DFT results

We ran LDA on the neutral Al self-interstitial in Ga2Al (P4/mmm, No. 123) (54-atom cell) and found that its density of states within about 0.4 eV of the Fermi energy is 0.373 states/eV per atom.
We ran r2SCAN on La2Pt3InGa4 (P-4m2, No. 115) and found that its density of states within about 0.4 eV of the Fermi energy is 0.527 states/eV per atom.
When Ta7Mo (Pmmm, No. 47) is calculated with PBEsol, the density of states within about 0.4 eV of the Fermi energy is 1.149 states/eV per atom.
We ran PBEsol on Ti incorporated on the Nb sublattice (site 2 of 2) in TaNb2WP4 (Pmm2, No. 25) (1 in 8) and found that its density of states within about 0.4 eV of the Fermi energy is 0.316 states/eV per atom.
We ran PBEsol on AuSnBi (P3m1) and found that its density of states within about 0.4 eV of the Fermi energy is 0.521 states/eV per atom.
When Zr5Te6 (P-3m1) is calculated with r2SCAN-L, the density of states within about 0.4 eV of the Fermi energy is 0.609 states/eV per atom.
When TiPtS2Te2 (P1, No. 1) is calculated with rev-vdW-DF2 (remark: doubtful: it relaxed to a cell whose proportions differ from the given one's by over 8%), the density of states within about 0.4 eV of the Fermi energy is 0.292 states/eV per atom.
When Zn incorporated on the Pt sublattice in B20 PtAl (P213, No. 198) (1 in 16) is calculated with r2SCAN, the density of states within about 0.4 eV of the Fermi energy is 0.125 states/eV per atom.